Computed values

[r²SCAN] Li4MgHf15N20 (space group P4/m, tetragonal): plasma energy (minimum over polarisation directions) = 4.77 eV, ωp,mid/ωp,max (principal values) = 0.84, flat-surface solar absorptance = 41 %, daylight transmittance at a film thickness of 200 nm = 27 %, plasmonic figure of merit −ε′/ε″ at 555 nm = 0.00, 555 nm reflectivity = 4 %
[r²SCAN] Cs8Pt (space group I4/m, tetragonal): plasma energy (minimum over polarisation directions) = 1.78 eV, ωp,mid/ωp,max (principal values) = 0.62, flat-surface solar absorptance = 63 %, daylight transmittance at a film thickness of 200 nm = 7 %, plasmonic figure of merit −ε′/ε″ at 555 nm = 0.00, 555 nm reflectivity = 9 %
[r²SCAN] Sc4ON3 (space group Pm-3m, cubic): plasma energy (minimum over polarisation directions) = 4.54 eV, ωp,mid/ωp,max (principal values) = 1, flat-surface solar absorptance = 51 %, daylight transmittance at a film thickness of 200 nm = 43 %, plasmonic figure of merit −ε′/ε″ at 555 nm = 0.00, 555 nm reflectivity = 7 %
[r²SCAN] Ca2YC6 (space group Immm, orthorhombic): plasma energy (minimum over polarisation directions) = 3.41 eV, ωp,mid/ωp,max (principal values) = 0.76, flat-surface solar absorptance = 51 %, daylight transmittance at a film thickness of 10 nm = 96 %, plasmonic figure of merit −ε′/ε″ at 633 nm = 0.00, 633 nm reflectivity = 27 %
[r²SCAN] MgNbO3 (space group R3c, rhombohedral): plasma energy (minimum over polarisation directions) = 1.35 eV, ωp,mid/ωp,max (principal values) = 0.70, flat-surface solar absorptance = 57 %, daylight transmittance at a film thickness of 10 nm = 99 %, plasmonic figure of merit −ε′/ε″ at 633 nm = 0.00, 633 nm reflectivity = 26 %
[r²SCAN] Ac4AsS3 (space group I4/mmm, tetragonal): plasma energy (minimum over polarisation directions) = 4.91 eV, ωp,mid/ωp,max (principal values) = 1, flat-surface solar absorptance = 43 %, daylight transmittance at a film thickness of 200 nm = 8 %, plasmonic figure of merit −ε′/ε″ at 555 nm = 0.00, 555 nm reflectivity = 6 %
[r2SCAN+rVV10] Ba6SrBi3F8 (space group P4/mmm, tetragonal): plasma energy (minimum over polarisation directions) = 0.03 eV, ωp,mid/ωp,max (principal values) = 1, flat-surface solar absorptance = 53 %, daylight transmittance at a film thickness of 10 nm = 97 %, plasmonic figure of merit −ε′/ε″ at 633 nm = 0.00, 633 nm reflectivity = 55 %
[r²SCAN] Lu2ZrN3 (space group P-3m1, trigonal): plasma energy (minimum over polarisation directions) = 3.31 eV, ωp,mid/ωp,max (principal values) = 1, flat-surface solar absorptance = 48 %, daylight transmittance at a film thickness of 200 nm = 11 %, plasmonic figure of merit −ε′/ε″ at 555 nm = 0.00, 555 nm reflectivity = 8 %
[r²SCAN] Nd2CuO4-type La2PdO4: plasma energy (minimum over polarisation directions) = 0.08 eV, ωp,mid/ωp,max (principal values) = 1, flat-surface solar absorptance = 81 %, daylight transmittance at a film thickness of 10 nm = 88 %, plasmonic figure of merit −ε′/ε″ at 633 nm = 0.00, 633 nm reflectivity = 12 %
[r²SCAN] Hf4C3 (space group C2/m), wavelength: 3000, thickness: 10: plasma energy (minimum over polarisation directions) = 2.71 eV, ωp,mid/ωp,max (principal values) = 0.80, 3000 nm reflectivity = 83 %, plasmonic figure of merit −ε′/ε″ at 3000 nm = 1.39, L* colour parameter = 71, color coordinate a* = 1
[r²SCAN] silver(II) chloride (space group I41/amd, tetragonal): plasma energy (minimum over polarisation directions) = 0.91 eV, ωp,mid/ωp,max (principal values) = 1, flat-surface solar absorptance = 43 %, daylight transmittance at a film thickness of 10 nm = 69 %, plasmonic figure of merit −ε′/ε″ at 633 nm = 0.50, 633 nm reflectivity = 59 %
[r²SCAN] SrLaC4 (space group C2/m, monoclinic): plasma energy (minimum over polarisation directions) = 2.65 eV, ωp,mid/ωp,max (principal values) = 0.84, flat-surface solar absorptance = 51 %, daylight transmittance at a film thickness of 10 nm = 95 %, plasmonic figure of merit −ε′/ε″ at 633 nm = 0.86, 633 nm reflectivity = 34 %